First-principles data

We ran optB86b-vdW on r2SCAN geometries on a Bi substitutional on Nb (Bi_Nb) in NbSi2 in #180 (rich limits set by the pure elements or spontaneous vacancies, ignoring other compounds) (remark: not checked against measurements) and found that its solution energy of Bi under Nb-rich conditions, relative to bulk Bi is 6.08 eV and its solution energy of Bi under Si-rich conditions, relative to bulk Bi is 4.48 eV.

We ran r2SCAN+rVV10 on one H2O molecule in GeS2 (amorphous) (at one cell's lowest site, centred 2.49 Å from the nearest atom of the undisturbed glass, closest contact O to Ge 1.94 Å) (remark: not checked against measurements; a learned potential made the glass) and found that its E(host + dissolved gas) − E(host) − E(free gas) is -1.43 eV and its ZPE correction to E_sol is 0.06 eV.